First-principles data

crystal  symmetry  system  method  remark  result
body-centered cubic gold  -  Rh_Au defect, sublattice concentration 1/32  r²SCAN-L  -  electronic density of states near the Fermi level (within about 0.4 eV) 0.364 states/eV per atom
calcium tin oxide (Ca6Sn2O)  Fm-3m  (111) facet, 16.9 Å thin film  GGA-PBEsol  -  E_vac − E_F 3.33 eV
PdAsO4(110) slab  I4_1md  9.2 Å thin film  HSEsol  doubtful  computed energy band gap 0.27 eV
RhSb  Pnma  (001) surface, 6.3 Å film  HSEsol  doubtful  E_vac − E_F 4.73 eV
VO2  I4/m  (100) surface, 15.0 Å film  SevenNet-0 (machine-learned potential)  -  surface energy per unit area 0.47 J m-2
Mg-Sc-Pd compound Mg2ScPd2  P-3m1  Ag_Mg defect, sublattice concentration 1/12  LDA  doubtful: it includes the strain energy of another functional's geometry  energy of substitution 0.53 eV
Sr2AgCuBiAs  Cm  -  r²SCAN  -  computed energy band gap 0.00 eV
Ti2MnTe6  -  neutral Te vacancy (next to 1 Mn and 2 Ti) in a sheet, 27-atom cell  HSE06  -  electronic density of states near the Fermi level (within about 0.4 eV) 0.272 states/eV per atom; spin polarization ratio near the Fermi energy 27.95 %; total magnetization of the cell 10.8 μ_B; max. atomic spin moment m_s 3.945 μ_B
calcium silver fluoride (Ca3Ag2F8)  P2/m  -  HSE06  -  volume 18.7 Å³ per atom
Mg-Zn compound Mg5Zn3  P6_3/mcm  -  TM  -  electronic density of states near the Fermi level (within about 0.4 eV) 0.356 states/eV per atom
scandium tin oxide (Sc6Sn2O)  P-3m1  -  r²SCAN  -  volume 19.8 Å³ per atom
ScHf2Zr4Ti  P4/mmm  V substituting for Ti, 1 in 4  HSE06  doubtful: it includes the strain energy of another functional's geometry  energy of substitution -0.06 eV
Rh-Zn compound Rh2Zn  I4/mmm  (001) facet, 16.4 Å thin film  GGA-PBEsol  -  E_vac − E_F 5.23 eV
Hf2TaS5Te  P3m1  -  r²SCAN+D3(BJ)  -  electronic density of states near the Fermi level (within about 0.4 eV) 0.324 states/eV per atom
NiAs-type IrSn  -  substitutional bismuth on the iridium site, x_Bi = 16.7%  LDA  -  electronic density of states near the Fermi level (within about 0.4 eV) 0.529 states/eV per atom
Pb4Mg2Ge2SeS7  Fmm2  -  r²SCAN  -  E_form -0.73 eV per atom
calcium tin telluride (Ca4SnTe5)  I4/mmm  -  r²SCAN  -  volume 32.6 Å³ per atom
gallium selenide (Ga3Se4)  P-43m  neutral C_i defect, supercell size: 28 atoms  WC  -  electronic density of states near the Fermi level (within about 0.4 eV) 0.237 states/eV per atom
cadmium rhodium oxide (CdRh2O4)  I4_1/amd  -  M06-2X  -  computed widest gap in the density of states around E_F 6.329 eV; computed occupied-unoccupied gap 6.329 eV
lanthanum iridium oxide (La5Ir2O12)  C2/m  neutral Va_La defect (site 3 of 3), supercell size: 38 atoms  r²SCAN  -  electronic density of states near the Fermi level (within about 0.4 eV) 0.440 states/eV per atom
Nb5B2P  I4/mcm  -  vdW-DF-cx  doubtful: it includes the strain energy of another functional's geometry  E_form -0.81 eV per atom
Mo4Te5Se2S  -  two-dimensional (2D) nanosheet  TASK  doubtful  IP 4.89 eV
tin niobium vanadium sulfide (SnNbVS6)  P3m1  P_S defect (site 5 of 6), P doping level: 16.7%  GAM  -  electronic density of states near the Fermi level (within about 0.4 eV) 0.387 states/eV per atom; spin polarization ratio near the Fermi energy 60.36 %; total magnetization of the cell 1.027 μ_B; max. atomic spin moment m_s 1.465 μ_B
Nb-Mo-Rh compound Nb8MoRh7  Cmmm  large pair separation  r²SCAN  -  electronic density of states near the Fermi level (within about 0.4 eV) 0.785 states/eV per atom
cesium silver cadmium telluride (CsAgCdTe2)  I-4m2  (100) facet, 6.8 Å thin film  r²SCAN  -  surface energy per unit area 0.35 J m-2
osmium bismuth selenide (OsBiSe)  P2_1/c  -  HSE06  -  E_form -0.09 eV per atom
Y-Rh-Ga compound YRhGa  Pnma  (010) facet, 8.5 Å thin film  GGA-PBEsol  -  E_vac − E_F 3.80 eV
zirconium titanium nitride (ZrTi2N3)  P-3m1  Hf_Zr defect, sublattice concentration 1/8  GGA-PBEsol  -  energy of substitution 0.02 eV
Co2Al3  I4/mmm  -  GGA-PBEsol  -  lattice parameter along the a axis 2.933 Å; c 14.07 Å; theoretical density 5.455 g/cc; mean nearest-neighbour distance 2.434 Å; minimum atomic pair distance r_min 2.413 Å
Ru-Ni compound Ru3Ni  P-6m2  (11-20) facet, 8.0 Å thin film  SevenNet-0 (machine-learned potential)  -  surface energy per unit area 2.91 J m-2
Ga2Al3PAs4  R3m  -  r²SCAN  -  lattice parameter along the a axis 3.983 Å; c 48.77 Å
Cu-Ga-Al compound Cu5GaAl2  I4/mmm  (100) facet, 6.3 Å thin film  GGA-PBEsol  doubtful  electronic density of states near the Fermi level (within about 0.2 eV) 0.351 states/eV per atom